Computed values

| Crystal | Space group | Case | Functional | Remark | Result |
|---|---|---|---|---|---|
| RbLa2TlSe4 | P-6m2, no. 187 | - | HSE12s | - | computed smallest direct gap 3.185 eV; hole mass (harmonic mean over directions) 0.990 m_e |
| Rb2Ag2HfTe4 | C2/m, no. 12 | - | r2SCAN | - | energy of formation -0.86 eV/atom |
| Al2SeSCl2 | Pm, no. 6 | uniaxial strain ∥ [010]: +1.2% | rev-vdW-DF2 | - | mean electron mass 0.32 m_e |
| InGa4P2As3 | Imm2 | - | LDA | doubtful: it includes the strain energy of another functional's geometry | energy of formation -0.31 eV/atom |
| Ba2NiPtS6 | P3m1, no. 156 | - | PBEsol | - | density of states within about 0.2 eV of the Fermi level 0.134 states/eV per atom |
| Cd2Zn4Se3Te3 | P3m1, no. 156 | - | r2SCAN | - | volume 27.6 Å³/atom |
| Nb2Ge | I4/mmm, no. 139 | - | PBEsol | - | elastic constant C13 116.0 GPa; elastic constant C33 363.4 GPa; elastic constant C44 80.73 GPa; Poisson's ratio (Hill average) 0.290; longitudinal speed of sound in a polycrystal 5.972 km/s; transverse speed of sound in a polycrystal 3.249 km/s |
| Sc4Si5Ge3 | Cm | - | PET-OMat-S (machine-learned potential) | - | shear modulus (Hill average) 67.49 GPa; Young's modulus (Hill average) 160.8 GPa; Poisson's ratio (Hill average) 0.191; longitudinal speed of sound in a polycrystal 6.438 km/s; transverse speed of sound in a polycrystal 3.979 km/s; elastic Debye temperature 503.5 K |